First-principles data

Task: estimate the DFT-PBEsol result for P at the Σ5 (210)[001] symmetric tilt grain boundary in fcc Cu (1.17 solute atoms per nm²) (remark: the same calculation in r2SCAN missed its lab check).
Answer: most negative segregation energy among the sites, from the most stable site in bulk Cu (negative = attractive) -0.86 eV